the study of adsorption in HSE06+D4 (starting from r2SCAN's structures) run on spinel MgGa2O4 (Fd-3m), (100) surface, slab: large finished: adsorption energy of OH by HSE06+D4 = 2.06 eV
DFT-HSE06 run on orthorhombic CuAlI₄ (I222) finished: net magnetic moment = 0.00 μB per atom
DFT-HSE06 run on Ba(N3)2 (Fddd) finished: volume = 17.6 Å³ per atom
DFT-PBEsol run on YFe11Si (P4/nmm) finished: bulk modulus = 155 GPa
DFT-r2SCAN run on Mg4Rh3Pt9 (Pm-3m) finished: shear modulus = 89 GPa, Young's modulus = 232 GPa
r2SCAN+rVV10 run on orthorhombic BeAl₂SeS₃ (Pnma), (101) facet finished: surface energy = 0.31 J/m²
DFT-r2SCAN run on hexagonal LuCuSe₂ (P6₃mc) finished: net magnetic moment = 0.00 μB per atom
r2SCAN+D4 run on triclinic Li₃Bi(C₆H₄O₃N)₄·4H₂O (P1) finished: net magnetic moment = 0.00 μB per atom